Computed values

## Sn2Ni (Fm-3m)
r2SCAN+rVV10 results
energy of formation: -0.17 eV per atom